At the DFT (r2SCAN) level, an In atom (bonded to 5 O; to 6 O without the defect; 3.15 Å from the defect) at interstitial H (charge +1; as a hydroxyl; nearest metals In at 2.5 Å, In at 2.6 Å, Zn at 2.6 Å, In at 2.7 Å and Zn at 2.7 Å) in amorphous In-Ga-Zn oxide (In:Ga:Zn = 5:1:3) (remark: not checked against measurements; a learned potential made the glass; without the cell's charged background, about 0.2 eV higher per unit of positive charge; with the core hole its sign may differ) shows an initial-state In 1s core-level binding energy shift relative to the In average in the defect-free film of 0.03 eV and an initial-state contribution to the In 1s binding energy shift, referenced to the same atom with no defect present of 0.06 eV.

At the DFT (r2SCAN) level, an In atom (bonded to 5 O; 2.64 Å from the defect) at an O vacancy holding two H (charge +2; as one H on metal and a hydroxyl; the missing O was bonded to 2 In and 2 Zn; nearest metals Zn at 1.9 Å, In at 2.4 Å, Zn at 2.7 Å, In at 2.7 Å and Zn at 3.1 Å) in amorphous In-Zn oxide (In:Zn = 1:2) (remark: not checked against measurements; a learned potential made the glass; without the cell's charged background, about 0.2 eV higher per unit of positive charge; with the core hole its sign may differ) shows an initial-state In 1s core-level binding energy shift relative to the In average in the defect-free film of 0.38 eV and an initial-state contribution to the In 1s binding energy shift, referenced to the same atom with no defect present of 0.25 eV.

According to DFT (r2SCAN), an In atom (bonded to 6 O; 3.71 Å from the defect) at an O vacancy with one H 2.8 Å away (charge -1; as H on metal; the missing O was bonded to 2 In and 1 Zn; the metals nearest to the vacant site are In at 1.8 Å, Zn at 1.9 Å, In at 2.5 Å, Zn at 2.7 Å and In at 3.6 Å) in non-crystalline In-Zn oxide of metal composition In:Zn = 5:1 (remark: not checked against measurements; a learned potential made the glass; it may ionize in a larger cell; metals trap two of the electrons, and in HSE06 such forms are almost never as stable as charge +1; without the cell's charged background, about 0.2 eV higher per unit of positive charge; with the core hole its sign may differ) has an initial-state In 1s core-level binding energy shift relative to the In average in the defect-free film of -0.27 eV and an initial-state contribution to the In 1s binding energy shift, referenced to the same atom with no defect present of -0.09 eV.

At the DFT (r2SCAN) level, an In atom (bonded to 5 O; 3.46 Å from the defect) at an O vacancy holding one H (charge +1; as H on metal; the missing O was bonded to 1 In, 1 Ga and 2 Zn; nearest metals In at 2.0 Å, Zn at 2.1 Å, Zn at 2.3 Å, Ga at 2.5 Å and In at 3.6 Å) in amorphous InGaZnO_x (In/Ga/Zn molar ratio 3/2/1) (remark: not checked against measurements; a learned potential made the glass; includes a lasting rearrangement of the glass; without the cell's charged background, about 0.2 eV higher per unit of positive charge; with the core hole its sign may differ) shows an initial-state In 1s core-level binding energy shift relative to the In average in the defect-free film of -0.06 eV and an initial-state contribution to the In 1s binding energy shift, referenced to the same atom with no defect present of 0.05 eV.

At the DFT (r2SCAN) level, an In atom (bonded to 4 O and 1 H; to 5 O without the defect; 1.97 Å from the defect) at interstitial H (charge -1; as H on metal; nearest metals In at 1.9 Å, In at 2.0 Å, In at 2.3 Å, Ga at 3.2 Å and In at 3.3 Å) in non-crystalline In-Ga oxide of metal composition In:Ga = 2:1 (remark: not checked against measurements; a learned potential made the glass; usually not the lowest form at this charge; without the cell's charged background, about 0.2 eV higher per unit of positive charge; with the core hole its sign may differ) shows an initial-state In 1s core-level binding energy shift relative to the In average in the defect-free film of 0.29 eV and an initial-state contribution to the In 1s binding energy shift, referenced to the same atom with no defect present of -0.29 eV.

At the DFT (r2SCAN) level, an In atom (with a share of the trapped electrons; neighbours O at 2.17, 2.22 and 2.22 Å; nearest metal Zn at 3.07 Å; 1.48 Å from the defect) at an O vacancy with one H 2.6 Å away (charge -1; as H on metal; the missing O was bonded to 2 In and 1 Zn; the metals nearest to the vacant site are In at 1.5 Å, In at 1.9 Å, Zn at 3.3 Å, Zn at 3.4 Å and Zn at 3.5 Å) in reduced-density amorphous InGaZnO4 (ρ = 5.53 g cm⁻³) (remark: not checked against measurements; a learned potential made the glass; the structure isn't a minimum in HSE06; metals trap two of the electrons, and in HSE06 such forms are almost never as stable as charge +1; without the cell's charged background, about 0.2 eV higher per unit of positive charge; with the core hole its sign may differ) shows an initial-state In 1s core-level binding energy shift relative to the In average in the defect-free film of 0.61 eV and an initial-state contribution to the In 1s binding energy shift, referenced to the same atom with no defect present of 0.75 eV.

According to DFT (r2SCAN), an In atom (bonded to 5 O; 3.82 Å from the defect) at interstitial H (charge -1; as H on metal; nearest metals Ga at 1.7 Å, In at 2.3 Å, Ga at 2.9 Å, Ga at 3.2 Å and In at 3.3 Å) in non-crystalline In-Ga oxide of metal composition In:Ga = 3:1 (remark: not checked against measurements; a learned potential made the glass; usually not the lowest form at this charge; without the cell's charged background, about 0.2 eV higher per unit of positive charge; with the core hole its sign may differ) has an initial-state In 1s core-level binding energy shift relative to the In average in the defect-free film of 0.33 eV and an initial-state contribution to the In 1s binding energy shift, referenced to the same atom with no defect present of -0.10 eV.

According to DFT (r2SCAN), an In atom (neighbours O at 2.01, 2.15, 2.16, 2.19, 2.35 and 2.37 Å; nearest metal In at 3.01 Å) in amorphous In-Ga-Zn oxide (In:Ga:Zn = 2:3:1) (defect-free, quenched sample 6) (remark: not checked against measurements; a learned potential made the glass) has an initial-state In 1s core-level binding energy shift relative to the In average in the defect-free film of 0.04 eV.

At the DFT (r2SCAN) level, an In atom (bonded to 5 O; 3.85 Å from the defect) at an O vacancy (charge 0; the missing O was bonded to 2 In and 2 Zn; nearest metals In at 1.4 Å, Zn at 1.7 Å, In at 2.6 Å, Zn at 2.7 Å and Zn at 3.0 Å) in amorphous In-Zn oxide (In:Zn = 1:1) (remark: not checked against measurements; a learned potential made the glass; it may ionize in a larger cell; with the core hole its sign may differ) shows an initial-state In 1s core-level binding energy shift relative to the In average in the defect-free film of 0.18 eV and an initial-state contribution to the In 1s binding energy shift, referenced to the same atom with no defect present of -0.03 eV.

According to DFT (r2SCAN), an In atom (bonded to 4 O; 2.78 Å from the defect) at interstitial H (charge -1; as H on metal; nearest metals Zn at 1.6 Å, Ga at 1.8 Å, In at 2.8 Å, In at 3.1 Å and In at 3.3 Å) in amorphous InGaZnO_x (In/Ga/Zn molar ratio 2/1/2) (remark: not checked against measurements; a learned potential made the glass; usually not the lowest form at this charge; without the cell's charged background, about 0.2 eV higher per unit of positive charge; with the core hole its sign may differ) has an initial-state In 1s core-level binding energy shift relative to the In average in the defect-free film of 0.06 eV and an initial-state contribution to the In 1s binding energy shift, referenced to the same atom with no defect present of -0.08 eV.

At the DFT (r2SCAN) level, an In atom (bonded to 6 O; 3.70 Å from the defect) at an O vacancy with one H 2.5 Å away (charge -1; as H on metal; the missing O was bonded to 3 In and 1 Ga; the metals nearest to the vacant site are Ga at 1.6 Å, In at 2.1 Å, In at 2.2 Å, In at 2.4 Å and In at 3.6 Å) in amorphous InGaZnO_x (In/Ga/Zn molar ratio 10/1/1) (remark: not checked against measurements; a learned potential made the glass; the structure isn't a minimum in HSE06; metals trap two of the electrons, and in HSE06 such forms are almost never as stable as charge +1; without the cell's charged background, about 0.2 eV higher per unit of positive charge; with the core hole its sign may differ) shows an initial-state In 1s core-level binding energy shift relative to the In average in the defect-free film of -0.04 eV and an initial-state contribution to the In 1s binding energy shift, referenced to the same atom with no defect present of -0.06 eV.

According to DFT (r2SCAN), an In atom (neighbours O at 2.10, 2.11, 2.14 and 2.20 Å; H at 1.83 Å; nearest metal In at 3.18 Å; 1.83 Å from the defect) at an O vacancy holding one H (charge +1; as H on metal; the missing O was bonded to 3 In and 1 Zn; nearest metals In at 2.1 Å, In at 2.2 Å, Zn at 2.2 Å, In at 2.4 Å and Ga at 2.9 Å) in amorphous InGaZnO_x (In/Ga/Zn molar ratio 3/1/1) (remark: not checked against measurements; a learned potential made the glass; without the cell's charged background, about 0.2 eV higher per unit of positive charge; with the core hole its sign may differ) has an initial-state In 1s core-level binding energy shift relative to the In average in the defect-free film of 0.32 eV and an initial-state contribution to the In 1s binding energy shift, referenced to the same atom with no defect present of 0.10 eV.

At the DFT (r2SCAN) level, an In atom (bonded to 5 O; 3.47 Å from the defect) at interstitial H (charge +1; as a hydroxyl; nearest metals Zn at 2.3 Å, Ga at 2.6 Å, Ga at 2.7 Å, In at 2.9 Å and Zn at 2.9 Å) in amorphous In-Ga-Zn oxide (In:Ga:Zn = 1:1:4) (remark: not checked against measurements; a learned potential made the glass; without the cell's charged background, about 0.2 eV higher per unit of positive charge; with the core hole its sign may differ) shows an initial-state In 1s core-level binding energy shift relative to the In average in the defect-free film of -0.12 eV and an initial-state contribution to the In 1s binding energy shift, referenced to the same atom with no defect present of 0.05 eV.

According to DFT (r2SCAN), an In atom (bonded to 5 O; to 6 O without the defect; 3.05 Å from the defect) at interstitial H (charge +1; as a hydroxyl; nearest metals Ga at 2.4 Å, Ga at 2.5 Å, In at 3.0 Å, Ga at 3.2 Å and Ga at 3.3 Å) in non-crystalline In-Ga oxide of metal composition In:Ga = 1:2 (remark: not checked against measurements; a learned potential made the glass; includes a lasting rearrangement of the glass; without the cell's charged background, about 0.2 eV higher per unit of positive charge; with the core hole its sign may differ) has an initial-state In 1s core-level binding energy shift relative to the In average in the defect-free film of -0.16 eV and an initial-state contribution to the In 1s binding energy shift, referenced to the same atom with no defect present of 0.02 eV.

At the DFT (r2SCAN) level, an In atom (bonded to 6 O; to 5 O without the defect; 2.38 Å from the defect) at interstitial H (charge -1; as a hydroxyl; nearest metals In at 2.4 Å, In at 2.6 Å, In at 2.6 Å, In at 2.9 Å and In at 2.9 Å) in glassy In2O3 (remark: not checked against measurements; a learned potential made the glass; it may ionize in a larger cell; metals trap two of the electrons, and in HSE06 such forms are almost never as stable as charge +1; includes a lasting rearrangement of the glass; without the cell's charged background, about 0.2 eV higher per unit of positive charge; with the core hole its sign may differ) shows an initial-state In 1s core-level binding energy shift relative to the In average in the defect-free film of 0.44 eV and an initial-state contribution to the In 1s binding energy shift, referenced to the same atom with no defect present of 0.05 eV.

At the DFT (r2SCAN) level, an In atom (bonded to 5 O; 3.13 Å from the defect) at an O vacancy holding one H (charge -1; as H on metal; the missing O was bonded to 1 In and 3 Zn; nearest metals Zn at 1.9 Å, Zn at 2.0 Å, Zn at 2.1 Å, In at 2.2 Å and Zn at 3.1 Å) in non-crystalline In-Zn oxide of metal composition In:Zn = 1:3 (remark: not checked against measurements; a learned potential made the glass; it may ionize in a larger cell; metals trap two of the electrons, and in HSE06 such forms are almost never as stable as charge +1; without the cell's charged background, about 0.2 eV higher per unit of positive charge; with the core hole its sign may differ) shows an initial-state In 1s core-level binding energy shift relative to the In average in the defect-free film of 0.20 eV and an initial-state contribution to the In 1s binding energy shift, referenced to the same atom with no defect present of -0.03 eV.

At the DFT (r2SCAN) level, an In atom (bonded to 5 O; 3.84 Å from the defect) at an O vacancy (charge +2; the missing O was bonded to 1 In and 2 Ga; nearest metals Ga at 1.8 Å, Ga at 2.3 Å, In at 2.5 Å, In at 3.1 Å and In at 3.4 Å) in non-crystalline In-Ga oxide of metal composition In:Ga = 1:1 (remark: not checked against measurements; a learned potential made the glass; without the cell's charged background, about 0.2 eV higher per unit of positive charge; with the core hole its sign may differ) shows an initial-state In 1s core-level binding energy shift relative to the In average in the defect-free film of 0.14 eV and an initial-state contribution to the In 1s binding energy shift, referenced to the same atom with no defect present of 0.10 eV.

According to DFT (r2SCAN), an In atom (neighbours O at 2.06, 2.11, 2.17 and 2.19 Å; H at 1.81 Å; nearest metal Zn at 3.01 Å; 1.81 Å from the defect) at an O vacancy holding one H (charge -1; as H on metal; the missing O was bonded to 3 In; nearest metals In at 1.9 Å, In at 2.2 Å, In at 2.2 Å, Zn at 3.5 Å and Zn at 3.5 Å) in amorphous InGaZnO_x (In/Ga/Zn molar ratio 3/1/2) (remark: not checked against measurements; a learned potential made the glass; it may ionize in a larger cell; metals trap two of the electrons, and in HSE06 such forms are almost never as stable as charge +1; includes a lasting rearrangement of the glass; without the cell's charged background, about 0.2 eV higher per unit of positive charge; with the core hole its sign may differ) has an initial-state In 1s core-level binding energy shift relative to the In average in the defect-free film of 0.07 eV and an initial-state contribution to the In 1s binding energy shift, referenced to the same atom with no defect present of 0.22 eV.

According to DFT (r2SCAN), an In atom (bonded to 5 O; 2.96 Å from the defect) at interstitial H (charge -1; as a hydroxyl; nearest metals Zn at 2.3 Å, In at 2.6 Å, In at 2.6 Å, Zn at 2.9 Å and In at 3.0 Å) in amorphous InGaZnO_x (In/Ga/Zn molar ratio 4/1/1) (remark: not checked against measurements; a learned potential made the glass; it may ionize in a larger cell; metals trap two of the electrons, and in HSE06 such forms are almost never as stable as charge +1; without the cell's charged background, about 0.2 eV higher per unit of positive charge; with the core hole its sign may differ) has an initial-state In 1s core-level binding energy shift relative to the In average in the defect-free film of 0.41 eV and an initial-state contribution to the In 1s binding energy shift, referenced to the same atom with no defect present of 0.08 eV.

At the DFT (r2SCAN) level, an In atom (bonded to 6 O; 3.69 Å from the defect) at an O vacancy with one H 3.1 Å away (charge -1; as H on metal; the missing O was bonded to 3 In; the metals nearest to the vacant site are In at 1.5 Å, In at 2.1 Å, In at 2.4 Å, Zn at 2.4 Å and In at 3.6 Å) in amorphous In-Zn oxide (In:Zn = 2:1) (remark: not checked against measurements; a learned potential made the glass; it may ionize in a larger cell; metals trap two of the electrons, and in HSE06 such forms are almost never as stable as charge +1; includes a lasting rearrangement of the glass; without the cell's charged background, about 0.2 eV higher per unit of positive charge; with the core hole its sign may differ) shows an initial-state In 1s core-level binding energy shift relative to the In average in the defect-free film of -0.11 eV and an initial-state contribution to the In 1s binding energy shift, referenced to the same atom with no defect present of -0.08 eV.